Calculated properties

formula  space group  system  functional  remark  result
interstitial O near the interface of HfO$_2$/SiO$_2$ on Si(001)  -  0.1 Å into the amorphous SiO2 from interface 2, the first interface of SiO2 with HfO2, bonded to 1 Hf + 1 O + 1 Si at charge 0, bonded to 1 Hf + 1 Si at charge -2, Fermi level at the VBM of Si, against O2 molecules  HISS  one site in one model; its depth differs with its charge; not checked against measurements  ΔE$_f$, charge state -1 0.68 eV
Si vacancy with 3 N in place of 3 C beside it near the interface of SiO2 on the polar faces of 4H-SiC  -  d = 3.2 Å into 4H-SiC, interface 1: SiO$_2$/Si-face 4H-SiC(0001)  HISS  one site in one model; the defect moves or rebonds away from this site; not checked against measurements  passivation reaction energy (negative if exothermic) exchanging atoms with N2 molecules and graphite (Fermi level at mid-gap of 4H-SiC) -9.58 eV
aqueous cleavage of the Si-H bond of Si(CH3)3-H (a cluster model of hydrogen-rich SiC or SiCO) by HF  -  with 3 extra water molecules treated explicitly, 1 mol L⁻¹ etchant, direct pathway involving no adduct  r2SCAN-D4/SMD//B3LYP-D4  this method missed its lab check  complexation free energy at 25 °C (reactant complex minus separated reactants) 24.2 kJ mol⁻¹; G(TS) − ΣG(isolated reactants) at 25 °C for Si–F formation and Si–H scission with transfer of 4 H 116.8 kJ mol⁻¹; product-complex free energy at 25 °C, referenced to the free reactants -74.4 kJ mol⁻¹
rs-Al$_{0.67}$Sc$_{0.33}$N with 4.17 cation% Mg and 4.17 cation% Si  -  fully relaxed, single Al$_{28}$Sc$_{16}$Si$_2$Mg$_2$N$_{48}$ SQS  r2SCAN+rVV10  -  effective CN of Si 5.7; mean bond length of silicon atoms 1.965 Å; effective CN of N 5.7; mean bond length of nitrogen atoms 2.090 Å
gaseous SiF(OH)2  -  name: fluorodihydroxosilicon  G0W0@ωB97X-D3(BJ)//ωB97X-D3(BJ)  not checked against measurements  binding energy of occupied level 13, counted from the highest, with levels of like energy grouped 37.2 eV
amorphous ternary oxide containing indium and gallium in a mole ratio of 2 to 1  -  In atom (bonded to 5 O; 3.79 Å from the defect) at an O vacancy holding two H (charge +2; as one H on metal and a hydroxyl; the missing O was bonded to 2 In and 1 Ga; nearest metals Ga at 1.9 Å, In at 2.2 Å, In at 2.2 Å, In at 3.4 Å and In at 3.7 Å)  DFT (r2SCAN)  not checked against measurements; a learned potential made the glass; without the cell's charged background, about 0.2 eV higher per unit of positive charge; with the core hole its sign may differ  ΔE$_B$(In 1s, initial state) with respect to the pristine-film In average 0.03 eV; defect-induced initial-state shift in the In 1s binding energy of the same atom 0.01 eV
monoclinic InGaZnO$_4$  P2/m, #10  Li–W defect pair (Li$_\text{Zn}$–W$_\text{In}$), Ga and Zn ordered in rows, charge 0, spin 1, on the In site with 6 O at a mean 2.19 Å, about C1 symmetry, nucleus: W with 6 O at 1.98 to 2.13 Å, part of the defect and with the most spin  PBEsol on HSE06 geometries  sensitive to the k-mesh  spin density integrated over the atom's Voronoi cell 1.302 electrons
reaction Hf(Cp)* → Hf(cyclo[CCHCHCHCH])* + H* on Hf/N-terminated HfN(100)  -  -  rev-vdW-DF2  this method puts whole depositions too far uphill  reaction energy with each species adsorbed separately -0.05 eV
cubic TiN  Fm$\bar{3}$m, #225  freestanding 1.06 nm thick membrane with (100) surface orientation, made, thickness: 5 atomic layers, adsorbate: Cl (ordered, top side only), coverage: 5.6 atoms/nm²  PBEsol on rescaled r2SCAN geometries  this method missed its lab check on elements' work functions  average work function of the top and bottom surfaces 4.28 eV
monoclinic HfO$_2$  P2$_1$/c, #14  Ba–C defect pair (Ba$_\text{Hf}$–C$_\text{O}$), charge +1, spin 1/2, on the O site with 3 Hf at a mean 2.08 Å, about C1 symmetry, nucleus: Hf with 7 O at 2.03 to 2.24 Å and 1 C at 2.46 Å, 2.46 Å from the atom with the most spin  r2SCAN on HSE06 geometries  this charge is never the stable one  spin density integrated over the atom's Voronoi cell 0.043 electrons
gas-phase ion-pair formation e⁻ + NbCl4(OiPr) → NbCl4⁻ + OiPr⁺ (rearranged) + e⁻  -  -  r2SCAN-D4//ωB97X-D3(BJ)  not checked against measurements  0 K thermochemical threshold energy 6.69 eV
B-O bond cleavage in BF$_2$-OSi(OH)$_3$ (a borosilicate glass cluster model) by H$_3$PO$_4$ with H$_3$O⁺ in aqueous solution  -  3 additional explicit water molecules, 1 M preassociated etchant, associative pathway  ωB97M-V/SMD//B3LYP-D4  this method missed its lab check  product-complex free energy at 25 °C, referenced to the free reactants -6.5 kJ mol⁻¹
amorphous In-Ga-Zn-O (In:Ga:Zn = 1:4:1)  -  O atom (bonded to 3 Ga; 2.58 Å from the defect) at interstitial H (charge -1; as H on metal; nearest metals Ga at 1.8 Å, In at 1.9 Å, Ga at 2.8 Å, Ga at 3.0 Å and Zn at 3.2 Å)  LAK on r2SCAN geometries  such values missed their lab check; a learned potential made the glass; usually not the lowest form at this charge  ¹⁷O NMR quadrupolar coupling parameter C_Q 5.82 MHz
theta-Al$_2$O$_3$  -  migration of the S$_\text{O}$–V$_\text{O}$ pair, path: the lowest for long-range travel along one line, charge +2  DFT-PBEsol  a rival form or path lies close; not checked against measurements  lowest eigenvalue of the saddle-point elastic dipole tensor relative to the orientation-averaged ground state (positive for lattice expansion) -19.3 eV; ΔP$_2$ (ΔP$_1$ ≤ ΔP$_2$ ≤ ΔP$_3$), principal values of the saddle-point elastic dipole minus the orientation-averaged ground-state dipole, positive = expansive 4.1 eV; highest principal value of the activation elastic dipole tensor (saddle point minus orientation-averaged ground state, positive for expansion) 6.3 eV
amorphous In-Ga-Zn-O (In:Ga:Zn = 1:3:2)  -  O atom (bonded to 1 In and 2 Ga; 3.20 Å from the defect) at an O vacancy (charge 0; the missing O was bonded to 2 In and 2 Zn; nearest metals Zn at 1.4 Å, In at 1.8 Å, Zn at 2.3 Å, In at 3.1 Å and Zn at 3.2 Å)  DFT (r2SCAN)  such values missed their lab check; a learned potential made the glass  ¹⁷O NMR quadrupolar coupling parameter C_Q 4.49 MHz; EFG asymmetry parameter η 0.46
ordered Hf$_{0.5}$Zr$_{0.5}$O$_2$  P$\bar{1}$, #2  substitutional Ce on the Hf site, ordered alloy, under the most favorable growth conditions for the defect, Δμ_Ce = -8.97 eV and Δμ_Hf = -9.21 eV relative to the elemental phases  r2SCAN with HSE06 band edges  not checked against measurements  defect formation energy at the valence band maximum (q = 0) 0.88 eV; defect formation energy at the valence band maximum (q = -1) 4.62 eV; midgap formation energy 0.88 eV
AlN  -  substitutional Au on the Al site, charge +2, spin 1, about C3v symmetry, nucleus: Al with 4 N at 1.86 to 1.89 Å, 1.89 Å from the atom with the most spin, mean of 6 alike  DD-PBE0 on HSE06 geometries  -  e²qQ/h of ²⁷Al 4.93 MHz; spin density integrated over the atom's Voronoi cell 0.005 electrons
AlSb (F-43m) with S on 3.12% of the Sb sites (5.4×10²⁰ cm⁻³)  -  periodic array of neutral dopants, at the undoped r2SCAN+rVV10 lattice, no spin-orbit coupling  HSE06 on r2SCAN geometries  not checked against measurements; its carriers are neither clearly free nor bound  calculated in-gap impurity band centroid above the valence band edge 1.71 eV; calculated lower edge of the impurity band (IB) in the bandgap relative to E$_V$ 1.33 eV; calculated in-gap impurity band maximum above the valence band edge 1.82 eV; in-gap impurity band filling 50 %; S contribution to the impurity band in the band gap 10 %; contribution from the neighbours of S to the impurity band in the band gap 22 %
outward diffusion of N at the Ni/Si-terminated NiSi(010) surface  -  axes b < a < c, the most weakly bound atom of an adsorbed layer of 5.2 N atoms/nm² (3 per cell), with the others left on the surface, from its most stable site 2.15 to 4.3 Å deep to that up to 2.15 Å deep  rev-vdW-DF2  not checked against measurements; not the effective barrier, as the route passes a lower minimum that would trap the atom  energy of the saddle point relative to the starting site, without zero-point energy 1.06 eV
cubic Ge  Fd$\bar{3}$m, #227  substitutional Se on the Ge site at the 90° Shockley partial dislocation, Burgers vector 1/6⟨112⟩, line along ⟨110⟩, glide plane (111), core structure: glide set, with the double-period reconstruction, one defect per 16.1 Å of line  DFT (r2SCAN)  this method missed its lab check in Si  dislocation binding energy with the Fermi level at the middle of the band gap, positive if attractive, defect charge +1 in the bulk and 0 at the dislocation core 1.13 eV; binding energy to the dislocation in charge state 0 (positive = attractive) 1.32 eV
H$_2$* → 2 H* on silicon-terminated tetragonal WSi$_2$(112) precovered with 9.6 nitrogen atoms per square nanometre  -  supercell area of 1.24 nm²  optB88-vdW//rev-vdW-DF2  not checked against measurements; the surface itself rearranges; the layer rearranges into a lower form than its reference; the layer has a lower arrangement that the search missed; may include a further rebuilding of the surface  reaction energy with each species adsorbed separately -2.98 eV
GaAs  -  substitutional Ti on the Ga site, charge 0, spin 1/2, about D2d symmetry, nucleus: As with 4 Ga at 2.45 to 2.46 Å, 6.18 Å from the atom with the most spin, mean of 4 alike  hybrid DFT (HSE06)  -  ⁷⁵As NQCC 2.07 MHz; EFG asymmetry parameter η 0.32; spin density integrated over the atom's Voronoi cell -0.002 electrons; PAW-sphere p spin population of the atom -0.001 electrons
bare Mo(110)  -  band of the C-O stretch of O bonded to C and two Mo (the higher in wavenumber of 2 such; one mode per cell) at the reacting site after the step CoCp(CO)2 → Co(C5H5)(CO)* + CO*, 1.1 nm² cell  r2SCAN+rVV10  the product may have lower forms  mean bond length ⟨r⟩ of the stretching bonds 1.271 Å; bond-projected interatomic force constant in Cartesian coordinates 42.1 eV/Å²
Au adatom on freestanding 1L-WSe$_2$ (2H, biaxial strain ε = +2%)  -  -  hybrid DFT (HSE06)  a charge is only barely stable  stable charge state at midgap Fermi level 0.00 e; highest stable charge state 1 e; most negative stable charge state -1 e